First-principles data

Compound; Case; Theory; Remark; Result
Si2N2O (amorphous); reaction Si-N + CH3OH → Si-OCH3 + H-N of one molecule with one Si-N bond, at one 1.74 Å bond picked for a low product, with the attacked Si bonded to 1 O and 3 N, and the leaving N to 3 Si at angles of 115° and 121° to the bond; transition-state theory on r2SCAN+rVV10; "not checked against measurements; a learned potential made the glass; other bonds change too; may be several orders of magnitude too high; the attacked bond doesn't fully break; no tunnelling or back reaction"; log10 of the rate per bond in s⁻¹ (in equilibrium with the gas at 1 bar, 25 °C) -23.3
silicon oxycarbide (amorphous, 9 at% C, 0 at% H, model formula Si42C10O64); reaction Si-O + CH3OH → Si-OCH3 + H-O of one molecule with one Si-O bond, at one 1.67 Å bond picked as typical, with the attacked Si bonded to 3 O and 1 C, and the leaving O to 2 Si at an angle of 131° to the bond; transition-state theory on r2SCAN+rVV10; "not checked against measurements; the glass is a bond-switching model; other bonds change too; may be several orders of magnitude too high; no tunnelling or back reaction"; log10 of the rate per bond in s⁻¹ (in equilibrium with the gas at 1 bar, 25 °C) -28.8
amorphous Zr2Al2O7; reaction Zr-O + NH3 → Zr-NH2 + H-O of one molecule with one Zr-O bond, at one 2.17 Å bond picked as typical, with the attacked Zr bonded to 8 O, and the leaving O to 1 Al and 2 Zr at angles of 97° and 112° to the bond; transition-state theory on r2SCAN+rVV10; "not checked against measurements; a learned potential made the glass; other bonds change too; may be several orders of magnitude too high; the search is unsure in glasses with a metal; the attacked bond doesn't fully break; no tunnelling or back reaction"; log10 of the rate per bond in s⁻¹ (in equilibrium with the gas at 1 bar, 25 °C) -58.9
Al2SiO5 (amorphous); reaction Al-O + NH3 → Al-NH2 + H-O of one molecule with one Al-O bond, at one 1.8 Å bond picked as typical, with the attacked Al bonded to 4 O, and the leaving O to 3 Al at angles of 123° and 127° to the bond; transition-state theory on r2SCAN+rVV10; "not checked against measurements; a learned potential made the glass; other bonds change too; may be several orders of magnitude too high; the search is unsure in glasses with a metal; the attacked bond doesn't fully break; no tunnelling or back reaction"; log10 of the rate per bond in s⁻¹ (in equilibrium with the gas at 1 bar, 25 °C) -45.6
Hf2Si2O5N2 (amorphous); reaction Hf-O + NH3 → Hf-NH2 + H-O of one molecule with one Hf-O bond, at one 2.33 Å bond picked as typical, with the attacked Hf bonded to 5 O and 2 N, and the leaving O to 1 Si and 2 Hf at angles of 87° and 108° to the bond; transition-state theory on r2SCAN+rVV10; "not checked against measurements; a learned potential made the glass; other bonds change too; the search is unsure in glasses with a metal; the attacked bond doesn't fully break; no tunnelling or back reaction"; "log10 of the rate per bond in s⁻¹ (in equilibrium with the gas at 1 bar, 400 °C) -7.5; log10 of the rate per bond in s⁻¹ (in equilibrium with the gas at 1 bar, 900 °C) -2.2"
amorphous La2Si2O7; reaction Si-O + H2 → Si-H + H-O of one molecule with one Si-O bond, at one 1.63 Å bond picked for a low transition state, with the attacked Si bonded to 4 O, and the leaving O to 1 Si and 2 La at angles of 99° and 124° to the bond; transition-state theory on r2SCAN+rVV10; "not checked against measurements; a learned potential made the glass; other bonds change too; may be several orders of magnitude too high; the search is unsure in glasses with a metal; the highest of 2 saddles; rough, as the saddle's unstable mode wasn't resolved; includes a lasting rearrangement of the glass; a higher saddle may lie on the way; no tunnelling or back reaction"; log10 of the rate per bond in s⁻¹ (in equilibrium with the gas at 1 bar, 25 °C) -21.8
amorphous Ta2O5; reaction Ta-O + H2S → Ta-SH + H-O of one molecule with one Ta-O bond, at one 2.02 Å bond picked as typical, with the attacked Ta bonded to 6 O, and the leaving O to 2 Ta at an angle of 167° to the bond; transition-state theory on r2SCAN+rVV10; "not checked against measurements; a learned potential made the glass; other bonds change too; may be several orders of magnitude too high; the search is unsure in glasses with a metal; the attacked bond doesn't fully break; no tunnelling or back reaction"; log10 of the rate per bond in s⁻¹ (in equilibrium with the gas at 1 bar, 25 °C) -38.4
hydrogenated amorphous Si network (H12Si108) in which 10% of the atoms are H; reaction Si-H + CH3OH → Si-OCH3 + H2 of one molecule with one Si-H bond, at one 1.49 Å bond picked as typical, with the attacked Si bonded to 1 H and 3 Si, and the leaving H to 1 Si; transition-state theory on r2SCAN+rVV10; "not checked against measurements; a learned potential made the glass; some cells of the glass have a lower form; may be several orders of magnitude too high; no tunnelling or back reaction"; log10 of the rate per bond in s⁻¹ (in equilibrium with the gas at 1 bar, 25 °C) -24.1
amorphous Nb2O5; reaction Nb-O + NH3 → Nb-NH2 + H-O of one molecule with one Nb-O bond, at one 1.86 Å bond picked for a low product, with the attacked Nb bonded to 5 O, and the leaving O to 2 Nb at an angle of 110° to the bond; transition-state theory on r2SCAN+rVV10; "not checked against measurements; a learned potential made the glass; other bonds change too; may be several orders of magnitude too high; the search is unsure in glasses with a metal; the attacked bond doesn't fully break; counted from a lower form of the glass; no tunnelling or back reaction"; log10 of the rate per bond in s⁻¹ (in equilibrium with the gas at 1 bar, 25 °C) -4.1
TeO2 (amorphous); reaction Te-O + H2O → Te-OH + H-O of one molecule with one Te-O bond, at one 2.13 Å bond picked for a low transition state, with the attacked Te bonded to 4 O, and the leaving O to 2 Te at an angle of 112° to the bond; transition-state theory on r2SCAN+rVV10; "not checked against measurements; a learned potential made the glass; other bonds change too; may be several orders of magnitude too high; a higher saddle may lie on the way; no tunnelling or back reaction"; log10 of the rate per bond in s⁻¹ (in equilibrium with the gas at 1 bar, 25 °C) 2.9